Crystal, Case, Functional, Remark, Adsorption energy per NH3 relative to the bare film (negative if favorable) [eV]
T-phase (P42/nmc) ZrO2 (110) film with 6 layers of metal ions and vacuum on both sides, "indexed on a 3.6 × 3.6 × 5.2 Å cell, with 1 NH3 taken up on each face per 26 Å² cell", r²SCAN on r²SCAN+rVV10 geometries, not checked against measurements; the bare film is only metastable; it may have no barrier to the lower form; only metastable, -1.004